Relaxed structures from a DFT study of NiCl adsorbed on Al/Ni-terminated NiAl(110) precovered with 5.3 C2H5 per nm²

They can include metastable forms and reference structures, such as a clean host or a free molecule. Learned potentials proposed many of the starting structures, and made any amorphous part.

A slab (Al32C10ClH25Ni33), relaxed in rev-vdW-DF2 with the first 32 atoms held:
101
Lattice="9.9787 0 0 -3.3262 9.408 0 0 0 25" pbc="T T F"
Ni 0 0 6
Al 2.495 0 6
Ni 4.989 0 6
Al 7.484 0 6
Al -0.832 2.352 6
Ni 1.663 2.352 6
Al 4.158 2.352 6
Ni 6.652 2.352 6
Ni -1.663 4.704 6
Al 0.832 4.704 6
Ni 3.326 4.704 6
Al 5.821 4.704 6
Al -2.495 7.056 6
Ni 0 7.056 6
Al 2.495 7.056 6
Ni 4.989 7.056 6
Al 0.832 1.176 8.037
Ni 3.326 1.176 8.037
Al 5.821 1.176 8.037
Ni 8.316 1.176 8.037
Ni 0 3.528 8.037
Al 2.495 3.528 8.037
Ni 4.989 3.528 8.037
Al 7.484 3.528 8.037
Al -0.832 5.88 8.037
Ni 1.663 5.88 8.037
Al 4.158 5.88 8.037
Ni 6.653 5.88 8.037
Ni -1.663 8.232 8.037
Al 0.832 8.232 8.037
Ni 3.326 8.232 8.037
Al 5.821 8.232 8.037
Al -0.778 2.319 10.034
Al 4.175 2.322 10.005
Ni 3.311 4.715 9.97
Al 5.856 4.698 10.007
Ni 0.024 7.04 10.012
Al 4.207 9.369 10.034
Ni 5.072 0.019 10.079
Ni 1.694 2.28 10.095
Ni 6.667 2.343 10.085
Ni 8.326 4.62 10.081
Al 0.852 4.674 10.051
Al -2.448 7.035 10.108
Al 2.531 7.047 10.051
Ni 5.067 7.051 10.095
Al -0.796 9.371 10.107
Ni -3.274 9.37 10.227
Ni 4.98 3.535 11.845
Ni 8.328 1.167 11.887
Ni 3.431 1.197 11.999
Ni 0.064 3.455 11.996
Al 2.554 3.56 12.019
Al -0.772 5.774 12.018
Al 4.15 5.814 12.02
Ni 6.67 5.774 12.001
Ni 1.69 5.863 12.046
Al 0.953 8.214 12.017
Ni 3.417 8.197 11.997
Al 5.892 1.162 12.232
Al 7.523 3.466 12.238
Ni -1.569 8.166 12.167
Al 0.945 1.148 12.274
Al 5.886 8.134 12.275
H 3.598 1.289 13.845
H 6.644 5.582 13.85
Ni 0.155 6.95 13.802
H -0.069 3.163 13.865
H 3.651 8.417 13.868
C 4.724 1.411 13.957
C 0.391 2.137 14.015
C 6.916 4.484 13.968
C 4.771 8.327 14.018
H 4.807 2.463 14.272
H 5.957 4.048 14.29
H -0.47 1.569 14.411
H 5.019 9.328 14.413
Cl -1.541 8.151 14.517
H 2.3 2.926 14.772
H 1.407 4.977 14.835
H 4.671 6.263 14.774
H 2.441 6.416 14.82
H -1.089 4.865 14.855
H 1.718 8.841 14.854
C 1.418 6.062 14.997
C 5.123 0.498 15.124
C 1.457 2.297 15.108
C 7.916 4.429 15.131
C 4.979 7.268 15.109
H 6.163 0.686 15.436
H 1.872 1.323 15.404
H 6.036 7.206 15.405
H 8.096 3.39 15.45
H 4.47 0.664 15.998
H 1.035 2.776 16.008
H 7.54 4.992 16.002
H 4.386 7.504 16.01
C 0.946 6.415 16.409
H -0.072 6.056 16.619
H 0.963 7.498 16.604
H 1.618 5.941 17.152

A slab (Al32C10ClH25Ni33), relaxed in rev-vdW-DF2 with the first 32 atoms held:
101
Lattice="9.9787 0 0 -3.3262 9.408 0 0 0 25" pbc="T T F"
Ni 0 0 6
Al 2.495 0 6
Ni 4.989 0 6
Al 7.484 0 6
Al -0.832 2.352 6
Ni 1.663 2.352 6
Al 4.158 2.352 6
Ni 6.652 2.352 6
Ni -1.663 4.704 6
Al 0.832 4.704 6
Ni 3.326 4.704 6
Al 5.821 4.704 6
Al -2.495 7.056 6
Ni 0 7.056 6
Al 2.495 7.056 6
Ni 4.989 7.056 6
Al 0.832 1.176 8.037
Ni 3.326 1.176 8.037
Al 5.821 1.176 8.037
Ni 8.316 1.176 8.037
Ni 0 3.528 8.037
Al 2.495 3.528 8.037
Ni 4.989 3.528 8.037
Al 7.484 3.528 8.037
Al -0.832 5.88 8.037
Ni 1.663 5.88 8.037
Al 4.158 5.88 8.037
Ni 6.653 5.88 8.037
Ni -1.663 8.232 8.037
Al 0.832 8.232 8.037
Ni 3.326 8.232 8.037
Al 5.821 8.232 8.037
Ni 5.024 0.025 10.025
Al -0.805 2.312 10.01
Al 4.174 2.319 10.049
Ni 3.329 4.653 10.025
Al 5.841 4.696 9.965
Al 2.515 7.028 10.008
Ni 5.049 7.099 10.048
Al 4.19 9.398 10.05
Ni 1.692 2.311 10.146
Ni 6.676 2.342 10.084
Ni -1.64 4.677 10.083
Al 0.866 4.676 10.057
Ni 0.015 6.995 10.068
Al -2.452 7.052 10.061
Al -0.803 9.389 10.09
Ni -3.282 9.376 10.175
Ni 8.334 1.174 11.939
Ni -0.045 3.476 11.901
Ni 5.073 3.575 11.861
Ni 6.63 5.78 11.872
Ni 3.331 8.162 11.903
Ni 3.381 1.176 12.048
Al 4.227 5.849 11.988
Ni 1.742 5.896 11.992
Ni -1.618 8.204 12.033
Al 0.897 8.206 12.004
Al 5.88 1.124 12.203
Al 2.544 3.554 12.188
Al -0.78 5.837 12.171
Al 0.886 1.158 12.305
Al 7.511 3.495 12.267
Al 5.816 8.188 12.369
H 1.548 5.638 13.788
H -1.817 7.818 13.828
H 3.622 1.43 13.888
C 4.757 1.471 13.934
C 2.108 4.652 13.912
C -1.43 6.749 13.907
Ni -0.507 2.156 13.96
H 4.951 2.518 14.223
H 7.632 6.2 14.174
H 4.001 7.821 14.186
H 1.305 4.029 14.341
C 5.057 8.152 14.304
H 1.575 0.386 14.47
H 3.995 5.585 14.522
H 4.958 9.222 14.553
Cl 7.748 3.369 14.652
H 1.824 8.881 14.775
C 0.829 1.099 14.867
C 3.215 4.926 14.932
H 0.486 7.229 14.882
C 5.198 0.533 15.07
C -0.47 6.729 15.103
H 3.732 4.008 15.249
H 0.027 0.477 15.308
H 5.827 6.318 15.255
H 6.24 0.74 15.354
H -0.243 5.694 15.401
C 5.688 7.388 15.471
H 2.409 2.441 15.564
H 6.679 7.788 15.734
H 2.82 5.422 15.838
C 1.488 1.974 15.93
H 4.57 0.664 15.969
H -0.912 7.237 15.979
H 0.826 2.771 16.305
H 5.056 7.458 16.374
H 1.76 1.35 16.802

A slab (Al32C10ClH25Ni33), relaxed in rev-vdW-DF2 with the first 32 atoms held:
101
Lattice="9.9787 0 0 -3.3262 9.408 0 0 0 25" pbc="T T F"
Ni 0 0 6
Al 2.495 0 6
Ni 4.989 0 6
Al 7.484 0 6
Al -0.832 2.352 6
Ni 1.663 2.352 6
Al 4.158 2.352 6
Ni 6.652 2.352 6
Ni -1.663 4.704 6
Al 0.832 4.704 6
Ni 3.326 4.704 6
Al 5.821 4.704 6
Al -2.495 7.056 6
Ni 0 7.056 6
Al 2.495 7.056 6
Ni 4.989 7.056 6
Al 0.832 1.176 8.037
Ni 3.326 1.176 8.037
Al 5.821 1.176 8.037
Ni 8.316 1.176 8.037
Ni 0 3.528 8.037
Al 2.495 3.528 8.037
Ni 4.989 3.528 8.037
Al 7.484 3.528 8.037
Al -0.832 5.88 8.037
Ni 1.663 5.88 8.037
Al 4.158 5.88 8.037
Ni 6.653 5.88 8.037
Ni -1.663 8.232 8.037
Al 0.832 8.232 8.037
Ni 3.326 8.232 8.037
Al 5.821 8.232 8.037
Al -0.779 2.32 10.034
Al 4.174 2.322 10.006
Ni 3.31 4.715 9.97
Al 5.854 4.698 10.005
Ni 0.022 7.04 10.012
Al 4.206 9.369 10.034
Ni 5.071 0.019 10.081
Ni 1.693 2.281 10.096
Ni 6.665 2.343 10.085
Ni 8.324 4.62 10.08
Al 0.851 4.673 10.051
Al -2.449 7.036 10.107
Al 2.529 7.047 10.051
Ni 5.067 7.051 10.095
Al -0.797 9.371 10.108
Ni -3.274 9.371 10.227
Ni 4.979 3.535 11.845
Ni 8.328 1.168 11.887
Ni 3.43 1.196 12.001
Ni 0.062 3.455 11.997
Al 2.553 3.559 12.021
Al -0.775 5.772 12.017
Al 4.147 5.814 12.018
Ni 6.667 5.775 11.999
Ni 1.687 5.862 12.047
Al 0.95 8.212 12.018
Ni 3.415 8.197 11.996
Al 5.891 1.161 12.235
Al 7.52 3.467 12.234
Ni -1.571 8.167 12.167
Al 0.944 1.148 12.275
Al 5.883 8.135 12.274
H 3.6 1.286 13.847
H 6.637 5.586 13.847
Ni 0.148 6.945 13.803
H -0.069 3.158 13.87
H 3.642 8.42 13.861
C 4.727 1.396 13.964
C 0.389 2.132 14.019
C 6.896 4.484 13.96
C 4.762 8.326 14.013
H 4.819 2.445 14.288
H 5.931 4.055 14.272
H -0.472 1.564 14.413
H 5.011 9.325 14.412
Cl -1.551 8.141 14.517
H 2.299 2.917 14.78
H 1.339 4.946 14.837
H 2.425 6.345 14.821
H 4.655 6.261 14.765
H 1.703 8.815 14.845
H -1.115 4.845 14.865
C 1.39 6.029 14.999
C 5.112 0.47 15.125
C 1.457 2.285 15.111
C 7.887 4.411 15.129
C 4.961 7.266 15.105
H 6.15 0.648 15.447
H 1.872 1.309 15.4
H 8.059 3.368 15.439
H 6.016 7.201 15.409
H 4.453 0.631 15.996
H 1.036 2.757 16.016
H 7.507 4.967 16.004
H 4.361 7.5 16.002
C 0.932 6.4 16.411
H -0.099 6.077 16.619
H 0.987 7.481 16.605
H 1.585 5.902 17.154

A slab (Al32C10ClH25Ni33), relaxed in rev-vdW-DF2 with the first 32 atoms held:
101
Lattice="9.9787 0 0 -3.3262 9.408 0 0 0 25" pbc="T T F"
Ni 0 0 6
Al 2.495 0 6
Ni 4.989 0 6
Al 7.484 0 6
Al -0.832 2.352 6
Ni 1.663 2.352 6
Al 4.158 2.352 6
Ni 6.652 2.352 6
Ni -1.663 4.704 6
Al 0.832 4.704 6
Ni 3.326 4.704 6
Al 5.821 4.704 6
Al -2.495 7.056 6
Ni 0 7.056 6
Al 2.495 7.056 6
Ni 4.989 7.056 6
Al 0.832 1.176 8.037
Ni 3.326 1.176 8.037
Al 5.821 1.176 8.037
Ni 8.316 1.176 8.037
Ni 0 3.528 8.037
Al 2.495 3.528 8.037
Ni 4.989 3.528 8.037
Al 7.484 3.528 8.037
Al -0.832 5.88 8.037
Ni 1.663 5.88 8.037
Al 4.158 5.88 8.037
Ni 6.653 5.88 8.037
Ni -1.663 8.232 8.037
Al 0.832 8.232 8.037
Ni 3.326 8.232 8.037
Al 5.821 8.232 8.037
Al -0.779 2.32 10.034
Al 4.174 2.322 10.006
Ni 3.31 4.716 9.97
Al 5.854 4.699 10.006
Ni 0.022 7.04 10.011
Al 4.206 9.369 10.034
Ni 5.071 0.02 10.08
Ni 1.693 2.281 10.095
Ni 6.665 2.343 10.085
Ni 8.325 4.621 10.081
Al 0.851 4.674 10.051
Al -2.449 7.036 10.108
Al 2.53 7.048 10.051
Ni 5.066 7.051 10.096
Al -0.797 9.371 10.107
Ni -3.275 9.371 10.227
Ni 4.978 3.536 11.845
Ni 8.327 1.168 11.887
Ni 3.43 1.197 11.999
Ni 0.062 3.457 11.997
Al 2.553 3.56 12.019
Al -0.775 5.775 12.018
Al 4.147 5.815 12.021
Ni 6.667 5.776 12
Ni 1.687 5.863 12.047
Al 0.951 8.214 12.018
Ni 3.415 8.198 11.997
Al 5.89 1.162 12.235
Al 7.52 3.468 12.235
Ni -1.572 8.168 12.167
Al 0.943 1.15 12.274
Al 5.883 8.135 12.275
H 3.598 1.288 13.847
H 6.637 5.587 13.847
Ni 0.15 6.952 13.802
H -0.072 3.166 13.864
H 3.648 8.42 13.867
C 4.724 1.407 13.961
C 0.389 2.141 14.015
C 6.906 4.487 13.962
C 4.769 8.329 14.017
H 4.81 2.459 14.277
H 5.946 4.053 14.283
H -0.471 1.573 14.412
H 5.018 9.329 14.413
Cl -1.546 8.154 14.516
H 2.3 2.929 14.769
H 1.433 4.989 14.829
H 4.663 6.266 14.774
H 2.43 6.454 14.836
H -1.099 4.861 14.85
H 1.709 8.835 14.859
C 1.415 6.072 15.002
C 5.119 0.492 15.128
C 1.456 2.303 15.106
C 7.905 4.428 15.126
C 4.976 7.27 15.109
H 6.158 0.675 15.442
H 1.869 1.329 15.405
H 8.081 3.389 15.444
H 6.034 7.204 15.402
H 4.465 0.661 16.002
H 1.035 2.785 16.005
H 7.53 4.992 15.998
H 4.386 7.508 16.011
C 0.923 6.4 16.413
H -0.087 6.013 16.61
H 0.909 7.481 16.616
H 1.6 5.937 17.157

A slab (Al32C10ClH25Ni33), relaxed in rev-vdW-DF2 with the first 32 atoms held:
101
Lattice="9.9787 0 0 -3.3262 9.408 0 0 0 25" pbc="T T F"
Ni 0 0 6
Al 2.495 0 6
Ni 4.989 0 6
Al 7.484 0 6
Al -0.832 2.352 6
Ni 1.663 2.352 6
Al 4.158 2.352 6
Ni 6.652 2.352 6
Ni -1.663 4.704 6
Al 0.832 4.704 6
Ni 3.326 4.704 6
Al 5.821 4.704 6
Al -2.495 7.056 6
Ni 0 7.056 6
Al 2.495 7.056 6
Ni 4.989 7.056 6
Al 0.832 1.176 8.037
Ni 3.326 1.176 8.037
Al 5.821 1.176 8.037
Ni 8.316 1.176 8.037
Ni 0 3.528 8.037
Al 2.495 3.528 8.037
Ni 4.989 3.528 8.037
Al 7.484 3.528 8.037
Al -0.832 5.88 8.037
Ni 1.663 5.88 8.037
Al 4.158 5.88 8.037
Ni 6.653 5.88 8.037
Ni -1.663 8.232 8.037
Al 0.832 8.232 8.037
Ni 3.326 8.232 8.037
Al 5.821 8.232 8.037
Ni 3.314 4.744 10.021
Al 5.819 4.689 10.005
Ni 8.318 4.675 10.005
Ni 0.004 7.013 10.018
Al 2.496 7.049 10.049
Al 4.194 9.391 10.023
Ni 5.049 0.027 10.096
Al -0.807 2.321 10.063
Ni 1.671 2.267 10.081
Ni 6.636 2.337 10.092
Al 4.183 2.368 10.076
Al 0.835 4.664 10.068
Al -2.446 7.083 10.062
Ni 5.037 7.063 10.065
Al -0.805 9.368 10.101
Ni -3.286 9.402 10.187
Ni 6.699 5.865 11.878
Ni 8.258 1.146 11.958
Ni 3.361 1.156 12.005
Ni 0.036 3.448 12.04
Al 2.539 3.515 11.962
Al 0.917 8.19 12.012
Ni 3.376 8.19 11.965
Al 7.522 3.502 12.056
Ni 5.052 3.734 12.086
Al -0.837 5.753 12.061
Ni 1.68 5.837 12.074
Al 4.165 5.885 12.08
Al 5.799 1.222 12.202
Ni -1.598 8.175 12.179
Al 5.882 8.182 12.192
Al 0.906 1.155 12.308
H 3.595 1.268 13.838
Ni 0.173 6.882 13.804
H 3.591 8.559 13.762
C 4.673 8.907 13.759
H 7.877 0.613 13.861
C 4.727 1.269 13.98
H -0.038 3.183 13.964
C 4.755 4.677 13.963
C 0.403 2.149 14.086
H 4.217 5.645 14.15
H 1.933 4.922 14.291
H 4.901 2.28 14.364
H 4.022 3.967 14.38
H -0.454 1.589 14.489
H 6.733 5.475 14.515
Cl -1.452 8.095 14.573
H 1.63 8.629 14.741
H 2.36 2.842 14.814
H 6.532 3.747 14.849
C 1.277 5.647 14.794
C 6.007 4.716 14.853
C 5.015 0.264 15.093
H 5.467 7.337 15.096
C 5.248 8.414 15.105
C 1.502 2.242 15.152
H 0.404 5.065 15.154
H 6.192 8.922 15.338
H 1.886 1.245 15.413
H 6.022 0.421 15.509
H 2.891 6.894 15.583
H 4.291 0.36 15.921
H 5.739 4.943 15.902
C 2.018 6.328 15.936
H 4.542 8.613 15.929
H 1.124 2.716 16.075
H 1.379 7.021 16.504
H 2.393 5.567 16.648

A slab (Al32C10H25Ni32), relaxed in rev-vdW-DF2 with the first 32 atoms held:
99
Lattice="9.9787 0 0 -3.3262 9.408 0 0 0 25" pbc="T T F"
Ni 0 0 6
Al 2.495 0 6
Ni 4.989 0 6
Al 7.484 0 6
Al -0.832 2.352 6
Ni 1.663 2.352 6
Al 4.158 2.352 6
Ni 6.652 2.352 6
Ni -1.663 4.704 6
Al 0.832 4.704 6
Ni 3.326 4.704 6
Al 5.821 4.704 6
Al -2.495 7.056 6
Ni 0 7.056 6
Al 2.495 7.056 6
Ni 4.989 7.056 6
Al 0.832 1.176 8.037
Ni 3.326 1.176 8.037
Al 5.821 1.176 8.037
Ni 8.316 1.176 8.037
Ni 0 3.528 8.037
Al 2.495 3.528 8.037
Ni 4.989 3.528 8.037
Al 7.484 3.528 8.037
Al -0.832 5.88 8.037
Ni 1.663 5.88 8.037
Al 4.158 5.88 8.037
Ni 6.653 5.88 8.037
Ni -1.663 8.232 8.037
Al 0.832 8.232 8.037
Ni 3.326 8.232 8.037
Al 5.821 8.232 8.037
Al -0.81 2.338 9.994
Ni 6.655 2.329 10.034
Ni 3.324 4.646 10.026
Ni -1.639 4.707 10.036
Al 5.842 4.688 9.961
Al 2.531 7.034 10.04
Ni 5.044 7.078 10.031
Ni 5.064 0.008 10.067
Al 4.169 2.309 10.055
Al 0.869 4.669 10.061
Ni 0.022 6.984 10.068
Al -2.451 7.06 10.055
Al -0.79 9.379 10.102
Al 4.202 9.383 10.062
Ni 0.063 0.008 10.187
Ni 1.675 2.287 10.184
Ni 8.374 1.24 11.9
Ni -0.043 3.448 11.905
Ni 5.076 3.582 11.871
Ni 6.631 5.777 11.866
Ni 3.405 1.144 12.039
Al 4.228 5.829 11.994
Ni 1.751 5.868 11.998
Ni -1.603 8.168 12.032
Al 0.912 8.178 12.015
Ni 3.372 8.161 12.007
Al 7.52 3.501 12.123
Al 5.896 1.163 12.202
Al 2.554 3.51 12.169
Al -0.798 5.816 12.197
Al 5.855 8.183 12.188
Al 0.879 1.145 12.523
H 1.661 5.554 13.82
H 3.634 8.328 13.831
H 3.678 1.427 13.869
C 1.904 4.445 13.899
H -1.763 7.806 13.864
C 4.766 8.378 13.943
C 4.811 1.47 13.957
C -1.416 6.728 13.964
H 4.985 2.525 14.231
H 0.922 4.01 14.15
H 7.632 6.207 14.248
H 8.237 0.007 14.282
C 0.828 1.059 14.59
H 5.142 6.356 14.734
H -2.648 9.392 14.79
H 8.781 1.86 14.94
H 3.88 4.622 14.851
H 0.537 7.155 14.883
H 1.758 8.905 14.892
H 1.849 1.275 14.951
C 5.188 0.565 15.138
C 2.855 4.306 15.098
C -0.433 6.703 15.142
C 5.124 7.403 15.075
H 6.233 0.729 15.442
C -0.195 1.865 15.4
H 2.912 3.258 15.428
H 0.091 2.923 15.493
H -0.234 5.67 15.466
H 6.126 7.624 15.474
H 4.409 7.474 15.913
H 4.549 0.764 16.016
H 2.514 4.91 15.957
H -0.831 7.258 16.01
H -0.297 1.473 16.427
